Within mBEEF, the monoclinic AcCN2F(010) surface (P2_1/m) (8.2-Å-thick slab) (remark: doubtful: it includes the strain energy of another functional's geometry) is found to have a surface energy per unit area of 0.62 J/m^2.
Within DFT (PBEsol), the orthorhombic SrAgAl2Si(100) surface (Imm2) (6.3-Å-thick slab) is found to have a surface energy per unit area of 1.14 J/m^2.
the rhombohedral Au2Cu3(0001) surface (R-3m) (7.1-Å-thick slab) was studied in DFT (PBEsol), where its surface energy per unit area equals 1.43 J/m^2. In experiments on Cu0.6Au0.4 (alloy), the mean surface energy is 0.93 J/m² (1123 K).
Within TM, the orthorhombic RbAu2PSe4(100) surface (I222) (12.8-Å-thick slab) (remark: doubtful: it includes the strain energy of another functional's geometry) is found to have a surface energy per unit area of 0.30 J/m^2.
the monoclinic BeZnTe2(010) surface (Cm) (8.2-Å-thick slab) was studied in HISS (remark: doubtful: it includes the strain energy of another functional's geometry), where its surface energy per unit area equals 0.35 J/m^2.
Within HSE06 hybrid DFT, the (110) surface of Fe5PtPd4 (P4/mmm) (7.6 Å film) (remark: doubtful: it includes the strain energy of another functional's geometry) is found to have a surface energy per unit area of 1.60 J/m^2.
Within HSE12s, the (100) surface of Ni3CuAl2 (Cmmm) (3.5 Å film) (remark: doubtful: it includes the strain energy of another functional's geometry) is found to have a surface energy per unit area of 2.03 J/m^2.
Within MACE-MPA-0+D3(BJ) (machine-learned potential), the (110) surface of Ba2ZnSn (Fm-3m) (8.7 Å film) is found to have a surface energy per unit area of 0.59 J/m^2.
The (010) surface of K2Li3Br5 (C2/m) (6.3 Å film) was studied in MACE-MPA-0 (machine-learned potential), where its surface energy per unit area equals 0.21 J/m^2.
Within r2SCAN+SOC, the (100) surface of Ta2AuAl (I4/mmm) (5.8 Å film) (remark: doubtful: it includes the strain energy of another functional's geometry) is found to have a surface energy per unit area of 2.42 J/m^2.
The (101) surface of Rh2Pt3 (I4/mmm) (8.1 Å film) was studied in DFT (PBEsol), where its surface energy per unit area equals 2.47 J/m^2.
the orthorhombic Rb2CuTaSe4(010) surface (Fddd) (13.8-Å-thick slab) was studied in DFT (PBEsol), where its surface energy per unit area equals 0.23 J/m^2.